Computed values

Nb2AsP (C2, No. 5), molybdenum at the niobium position (Mo(Nb)) (site 5 of 5), 1 in 16 by DFT-r2SCAN => ΔE_sub 1.08 eV
Na2CoSnO4 (P2/m), Pb substituting for Sn, 1 in 4 by r²SCAN+rVV10 => ΔE_sub 2.68 eV
Mg3HgS4 (P-43m), Na substituting for Mg, 1 in 12 by SCAN+rVV10 (remark: doubtful: it includes the strain energy of another functional's geometry) => ΔE_sub 2.79 eV
SrCaSn2O6 (strontium calcium tin oxide) (Pmn21, No. 31), antimony at the calcium position (Sb(Ca)), 1 in 4 by r²SCAN+rVV10 (remark: doubtful: it includes the strain energy of another functional's geometry) => ΔE_sub 6.91 eV
Ta3WS7Se (Cm), Cl substituting for S (site 2 of 7), 1 in 21 by r²SCAN+D3(BJ) => ΔE_sub -0.62 eV
K3Ir2O6 (potassium iridium oxide) (R-3, No. 148), barium at the potassium position (Ba(K)), 1 in 12 by PET-OMat-S (machine-learned potential) => ΔE_sub -2.13 eV
Mn2FeGeN (I4/mcm, No. 140), tin at the germanium position (Sn(Ge)), 1 in 8 by DFT-PBEsol (remark: doubtful) => ΔE_sub 0.91 eV
Hg5ZnTe6 (P3m1), Cd substituting for Hg (site 3 of 5), 1 in 15 by vdW-DF2 (remark: doubtful: it includes the strain energy of another functional's geometry) => ΔE_sub -1.03 eV
palmierite-type Ba3Nb2O8, tantalum at the niobium position (Ta(Nb)), 1 in 4 by DFT-PBEsol => ΔE_sub -0.39 eV
W4Ag intermetallic (I4/m, No. 87), magnesium at the silver position (Mg(Ag)), 1 in 5 by DFT-r2SCAN => ΔE_sub -1.02 eV
B2 VRu (Pm-3m), Ag substituting for V, 1 in 16 by DFT-HSE06 => ΔE_sub -0.01 eV
Hf4Nb2TiC7 (hafnium niobium titanium carbide) (Imm2, No. 44), germanium at the carbon position (Ge(C)) (site 3 of 7), 1 in 14 by DFT-HSE06 => ΔE_sub 3.15 eV
Zr2BiAs (P63/mmc), In substituting for Bi, 1 in 8 by DFT-HSE06 => ΔE_sub 1.32 eV
3C-GaP, rhenium at the gallium position (Re(Ga)), 1 in 16 by DFT-PBEsol => ΔE_sub 2.45 eV
MgPt8 intermetallic (I4/mmm, No. 139), nickel at the platinum position (Ni(Pt)) (next to 1 Mg and 11 Pt), 1 in 24 by DFT-r2SCAN => ΔE_sub 0.28 eV
AuIn2 (Fm-3m), Mg substituting for Au, 1 in 8 by PET-OMAD-S (machine-learned potential) => ΔE_sub 1.07 eV
Ti3Ni4 intermetallic (R-3, No. 148), rhodium at the nickel position (Rh(Ni)) (14-fold site), 1 in 16 by DFT-r2SCAN => ΔE_sub -1.03 eV
TaNbMoRh intermetallic (F-43m, No. 216), silver at the rhodium position (Ag(Rh)), 1 in 8 by DFT-r2SCAN => ΔE_sub 2.09 eV
SnHg3S4 (tin mercury sulfide) (I-42m, No. 121), indium at the tin position (In(Sn)), 1 in 4 by WC (remark: doubtful: it includes the strain energy of another functional's geometry) => ΔE_sub -0.51 eV
CdBi2 intermetallic (I4122, No. 98), silver at the cadmium position (Ag(Cd)), 1 in 8 by DFT-PBEsol => ΔE_sub 0.55 eV
K2InBiCl6 (potassium indium bismuth chloride) (R3, No. 146), barium at the potassium position (Ba(K)) (site 2 of 2), 1 in 8 by DFT-PBEsol (remark: doubtful) => ΔE_sub -0.52 eV
Hf3Sn2S3Se7 (P3m1, No. 156), arsenic at the sulfur position (As(S)) (site 2 of 3), 1 in 9 by rVV10 => ΔE_sub 2.62 eV
AgZnGaS3 (silver zinc gallium sulfide) (Cm, No. 8), phosphorus at the sulfur position (P(S)) (next to 1 Ag, 1 Ga and 2 Zn), 1 in 18 by DFT-HSE06 => ΔE_sub 2.44 eV
BeAs2 (beryllium arsenide) (C2/c, No. 15), lead at the arsenic position (Pb(As)) (site 2 of 5), 1 in 16 by mBEEF => ΔE_sub 1.65 eV
TaRuRh2 intermetallic (P4/mmm, No. 123), platinum at the ruthenium position (Pt(Ru)), 1 in 8 by DFT-HSE06 (remark: doubtful: it includes the strain energy of another functional's geometry) => ΔE_sub -1.19 eV
B20 PdAl, hafnium at the palladium position (Hf(Pd)), 1 in 16 by TM (remark: doubtful: it includes the strain energy of another functional's geometry) => ΔE_sub 2.32 eV
CaCu2O3 (calcium copper oxide) (Pmmn, No. 59), bismuth at the calcium position (Bi(Ca)), 1 in 8 by OFR2 (remark: doubtful: it includes the strain energy of another functional's geometry) => ΔE_sub 4.21 eV
NbPt12Al3 intermetallic (P4/mmm, No. 123), indium at the aluminum position (In(Al)) (site 2 of 2), 1 in 6 by DFT-HSE06 => ΔE_sub 1.28 eV
SrTaNO2 (I4cm, No. 108), carbon at the nitrogen position (C(N)), 1 in 8 by DFT-HSE06 => ΔE_sub 4.45 eV
Sn2GeSi2 (P1, No. 1), arsenic at the silicon position (As(Si)) (site 2 of 4), 1 in 12 by DFT (LDA) (remark: doubtful: it includes the strain energy of another functional's geometry) => ΔE_sub 0.30 eV
Ca8As5P (I-4, No. 82), germanium at the arsenic position (Ge(As)) (site 1 of 2), 1 in 10 by PET-MAD-S 1.6 (machine-learned potential) => ΔE_sub 1.77 eV
NbS3-I (P-1, No. 2), tungsten at the niobium position (W(Nb)) (site 2 of 2), 1 in 8 by vdW-DF2 (remark: doubtful: it includes the strain energy of another functional's geometry) => ΔE_sub 2.43 eV